Computed values

Compound, System, Method, Remark, Mean energy change per solute atom on segregation from its lowest-energy site in bulk CuAl2 (negative if trapped) [eV]
H at the asymmetric 31° grain boundary (-5 -3 4)/(-3 2 1) in θ-CuAl2, "lowest arrangement found, 3.63 solute atoms per nm²", DFT (PBEsol), not checked against measurements, -0.17